DFT results

Calculations on α-quartz SiO2 [P3221, No. 154] with BKS (force field) yield a structural energy difference relative to the P6222 form of -11.43 meV per atom.